Simulation summary

Ti4WCuC4 (P-6m2); DFT (r2SCAN); formation energy -0.6 eV per atom